Simulation summary

Co (P6<sub>3</sub>/mmc, hexagonal), silicon atoms randomly occupying cobalt lattice sites, 6.2 per 100 host sites, ferromagnetic initial configuration, static lattice, directionally averaged | r2SCAN + Kubo-Greenwood on PBEsol geometries (remark: not checked against measurements; this functional tends to overestimate metals' moments) | spin-up residual resistivity (spin parallel to the initial moments): 36 μΩ cm | single-spin-channel residual resistivity ρ<sub>0</sub> (spin antiparallel to the initial magnetisation): 180 μΩ cm